DFT results

Q: What does r²SCAN+rVV10 give for In₅Zn₂Zr₄ (space group P2/m)?
A: The adhesion energy per unit area on GaN(101̄0) at the r²SCAN+rVV10 level is 2.30 J m-2 and the r2SCAN+rVV10 wetting ratio with GaN(101̄0) is 0.73.

Task: estimate the r²SCAN+rVV10 result for In₃ZnZr₂ (space group Cmmm) (partner: GaN(10-10), face: (1 3 1)).
Answer: adhesion energy per unit area on GaN(101̄0) at the r²SCAN+rVV10 level 2.38 J m-2, r2SCAN+rVV10 wetting ratio with GaN(101̄0) 0.84 and interface energy γ_int on GaN(101̄0) from r²SCAN+rVV10 1.12 J m-2

Task: estimate the r²SCAN+rVV10 result for TiZr₂Hf₂ (space group Cmcm) (partner: GaN(10-10), face: (0 1 0)).
Answer: adhesion energy per unit area on GaN(101̄0) at the r²SCAN+rVV10 level 3.94 J m-2, r2SCAN+rVV10 wetting ratio with GaN(101̄0) 0.96 and interface energy γ_int on GaN(101̄0) from r²SCAN+rVV10 0.19 J m-2